| formula | space group | theory | result |
|---|---|---|---|
| Sr2Ag5Zn12 | R-3m | DFT (r2SCAN) | silver 4d occupation number per atom 9.9; occupied Ag 4d band centre relative to E$_{F}$ -5.27 eV; zinc 3d occupation number per atom 10; occupied Zn 3d band centre relative to E$_{F}$ -7.53 eV |
| La$_{2}$TiIr$_{3}$Si$_{4}$ | P$\bar{4}$m2, tetragonal | DFT (r2SCAN) | iridium 5d occupation number per atom 8.1; occupied Ir 5d band centre relative to E$_{F}$ -3.09 eV; silicon 3p occupation number per atom 2.8; occupied Si 3p band centre relative to E$_{F}$ -3.50 eV |
| CaLa2YBi4 | P2/m | r2SCAN+rVV10 | lanthanum 5d occupation number per atom 2.0; lanthanum 4f occupation number per atom 0.2; occupied La 4f band centre relative to E$_{F}$ -0.72 eV; yttrium 4d occupation number per atom 1.9; bismuth 6s occupation number per atom 1.7; occupied Bi 6s band centre relative to E$_{F}$ -9.88 eV |
| CH$_{8}$N$_{3}$O$_{3}$P | P2$_{1}$, monoclinic | r2SCAN+rVV10 | oxygen 2p occupation number per atom 5.0; occupied O 2p band centre relative to the VBM -2.64 eV; nitrogen 2p occupation number per atom 4.2; occupied N 2p band centre relative to the VBM -4.60 eV |
| Y2Cu2P3 | C2/m | DFT (r2SCAN) | yttrium 4d occupation number per atom 2.1; copper 3d occupation number per atom 9.7; occupied Cu 3d band centre relative to E$_{F}$ -3.55 eV; phosphorus 3p occupation number per atom 4.0; occupied P 3p band centre relative to E$_{F}$ -3.84 eV |
| Y$_{3}$Pd$_{2}$ | P4/mbm, tetragonal | DFT (r2SCAN) | yttrium 4d occupation number per atom 1.9; occupied Y 4d band centre relative to E$_{F}$ -1.99 eV; palladium 4d occupation number per atom 9.3; occupied Pd 4d band centre relative to E$_{F}$ -3.55 eV |
| Ag$_{3}$BiO$_{4}$ | P$\bar{4}$3n, cubic | DFT (r2SCAN) | oxygen 2p occupation number per atom 5.0; occupied O 2p band centre relative to E$_{F}$ -3.87 eV |
| Mg$_{2}$Ir$_{2}$In | P4/mbm, tetragonal | DFT (r2SCAN) | iridium 5d occupation number per atom 8.4; occupied Ir 5d band centre relative to E$_{F}$ -2.93 eV; indium 5s occupation number per atom 1.3; occupied In 5s band centre relative to E$_{F}$ -6.88 eV; indium 5p occupation number per atom 2.5; occupied In 5p band centre relative to E$_{F}$ -3.91 eV |
| Ce$_{2}$N$_{2}$Te | I4/mmm, tetragonal | DFT (r2SCAN) | cerium 5d occupation number per atom 1.9; occupied Ce 5d band centre relative to the VBM -3.04 eV; cerium 4f occupation number per atom 1.0; occupied Ce 4f band centre relative to the VBM -1.44 eV; nitrogen 2p occupation number per atom 3.7; occupied N 2p band centre relative to the VBM -2.29 eV |
| Cu$_{2}$Au$_{6}$Al | C2/m, monoclinic | DFT (r2SCAN) | copper 3d occupation number per atom 9.8; occupied Cu 3d band centre relative to E$_{F}$ -2.56 eV; gold 5d occupation number per atom 9.7; occupied Au 5d band centre relative to E$_{F}$ -4.90 eV; aluminum 3p occupation number per atom 2.6; occupied Al 3p band centre relative to E$_{F}$ -4.60 eV |
| barysilite (Pb$_{8}$MnSi$_{6}$O$_{21}$) | - | r2SCAN+U | lead 6s occupation number per atom 1.8; occupied Pb 6s band centre relative to the VBM -5.91 eV; lead 6p occupation number per atom 1.0; occupied Pb 6p band centre relative to the VBM -3.60 eV; manganese 3d occupation number per atom 5.2; occupied Mn 3d band centre relative to the VBM -1.92 eV |
| K$_{2}$PbIn$_{2}$O$_{6}$ | C2/m, monoclinic | DFT (r2SCAN) | potassium 3p occupation number per atom 6.0; occupied K 3p band centre relative to the VBM -11.80 eV; lead 6s occupation number per atom 1.0; occupied Pb 6s band centre relative to the VBM -6.29 eV; lead 6p occupation number per atom 0.9; occupied Pb 6p band centre relative to the VBM -2.66 eV |